{"compound": "cluster of 5 Pd atoms on the bare GaN(10-10) surface", "system": "most stable cluster geometry obtained, surface reaction not included", "method": "r²SCAN+rVV10", "remark": "this method missed its lab check", "−E_form per atom of the adsorbed cluster, relative to isolated adatoms (positive = stable) [eV]": 0.55, "energy cost of splitting off one atom as an isolated adatom [eV]": 1.04, "average binding energy per atom of the supported cluster, free-atom reference (positive = bound) [eV]": 3.50, "energy required to break up into separate 3- and 2-atom clusters on the surface [eV]": 1.36}
{"compound": "palladium (110) surface, bare before adsorption, with 1.2 × 10¹⁴ Cl atoms/cm² adsorbed", "system": "in-plane supercell area: 0.86 nm2", "method": "RPBE//r²SCAN+rVV10", "remark": "its electronic state is in doubt; r2SCAN+rVV10 missed its lab check on level shifts; r2SCAN+rVV10's magnetism here may be an artefact", "work function Φ [eV]": 4.92, "work function change relative to the unmodified surface [eV]": 0.36}
{"compound": "interstitial H in amorphous In-Ga-Zn-O with an In:Ga:Zn atomic ratio of 2:1:3", "system": "average of all samples", "method": "r²SCAN + transition-state theory", "remark": "a learned potential made the glass; the activation energy is too high, to judge by measurements", "lg(D / cm² s⁻¹) at 100 °C for q = +1": -18.3, "lg(D / cm² s⁻¹) at 200 °C for q = +1": -14.7, "lg(D / cm² s⁻¹) at 300 °C for q = +1": -12.4, "lg(D / cm² s⁻¹) at 400 °C for q = +1": -10.8}
{"compound": "bare W(110)", "system": "ordered monolayer of the thiol C12H10S (R-SH → RS* + ½ H2, R = biphenyl-4-yl)", "method": "optB88-vdW on rev-vdW-DF2 geometries", "remark": "not checked against measurements; a small difference, which magnifies errors", "grafting energy per additional molecule between grafting densities of 3.54 and 4.04 nm⁻² (negative = favourable) [eV]": -2.4, "grafting energy per additional molecule between grafting densities of 4.04 and 4.72 nm⁻² (negative = favourable) [eV]": -3.6}
{"compound": "gaseous IrF4", "system": "name: iridium tetrafluoride", "method": "binary-encounter-Bethe (BEB) theory on Hartree-Fock orbitals with an ωB97M-V threshold", "remark": "not checked against measurements; Hartree-Fock's electronic state may differ from DFT's", "total ionization cross section at an incident electron energy of 15 eV [Å²]": 0.0624, "total ionization cross section at an incident electron energy of 20 eV [Å²]": 0.575, "total ionization cross section at an incident electron energy of 30 eV [Å²]": 2.83, "total ionization cross section at an incident electron energy of 50 eV [Å²]": 5.51, "total ionization cross section at an incident electron energy of 70 eV [Å²]": 6.72, "total ionization cross section at an incident electron energy of 100 eV [Å²]": 7.38}
{"compound": "the reaction Ru(CH2C(CH)CH2)(C6H6)* → Ru(C6H6)* + CH2C(CH)CH2* on Ru(0001)", "method": "r²SCAN+rVV10//rev-vdW-DF2", "remark": "this method puts whole depositions too far uphill", "reaction energy for separately adsorbed reactants and products [eV]": -0.04}
{"compound": "a-Si3N4 with 4.3 NH2/nm² and 4.3 NH/nm²", "system": "reaction [C5H7O2]* + Ru(chd)(CO)3 → [C5H7O2]Ru(chd)(CO)2* + CO (Ru(chd)(CO)3 = tricarbonyl(1,3-cyclohexadiene)ruthenium) at a full inhibitor layer of acetylacetone (enol) (bound by Hacac + NH2* → C5H7O2* + NH3; 3.4 per nm²), less one molecule per cell,, 1.16 nm² periodic slab model", "method": "r²SCAN+rVV10", "remark": "not checked against measurements; a lower path may exist; from a constrained structure, not a true saddle; its edge-sharing tetrahedra may be unusually reactive; one patch of a glass that a learned potential made; the slab has a lower form", "ETS relative to the separated reactants [eV]": 1.10, "reaction barrier from the adsorbed state [eV]": 1.89}
{"compound": "formation of [GeF6]²⁻ from [GeF5(OH)]²⁻ and HF in aqueous solution with release of H2O", "method": "r²SCAN-D4/SMD//B3LYP-D4 with 12 explicit outer waters", "remark": "not checked against measurements, and ωB97M-V/SMD's mean absolute error on binding constants is 1.8 log units", "logarithmic equilibrium constant log K at 25 °C": 3.4}
{"compound": "gaseous CoF2Cl⁺", "system": "cation of: chlorodifluorocobalt", "method": "ωB97M-V//ωB97X-D3(BJ)", "remark": "a ground state's spin is unsure", "ground-state multiplicity": 6}
{"compound": "V_O near the a-HfO2/a-In3GaZn2O8 interface", "system": "mixed In/Zn coordination (3 In, 1 Zn), 2.8 Å inside a-In3GaZn2O8 from interface 2", "method": "HISS", "remark": "one site in one model; a metastable level in HSE06; the glass itself may hold the carrier; the same calculation in HSE06 missed its lab check", "+1/0 CTL referenced to the VBM of amorphous In3GaZn2O8 [eV]": 2.71}
{"compound": "p(2×2) asymmetric-dimer reconstruction of clean Si(100)", "system": "I atom (bonded to Si of the surface) of reacted TiI4 (split into I3Ti (on Si) and I (on Si)), surface concentration Γ = 0.85 nm⁻²", "method": "r²SCAN ΔSCF on r²SCAN+rVV10 geometries", "remark": "its lab check passed, but had no case like this; other products may be lower", "I 3d5/2 binding energy (referenced to the vacuum level of the adsorbate-free surface, calibrated to one measured line) [eV]": 624.43}
{"compound": "a-InGaZnO (In:Ga:Zn = 2:2:1)", "system": "In atom (bonded to 5 O; to 6 O without the defect; 3.29 Å from the defect) at interstitial H (charge -1; as a hydroxyl; nearest metals Ga at 2.4 Å, Zn at 2.4 Å, Ga at 2.6 Å, In at 2.8 Å and Zn at 2.9 Å)", "method": "HSE06 on r²SCAN geometries", "remark": "such values missed their lab check, which had only other elements; a learned potential made the glass; it may ionize in a larger cell; metals trap two of the electrons, and in HSE06 such forms are almost never as stable as charge +1", "quadrupole coupling constant C_Q of ¹¹⁵In [MHz]": 289}